Computed values

Li4BO2I3 (space group Cm) was studied in DFT-PBE, where its magnetic moment equals 0.00 μB per atom.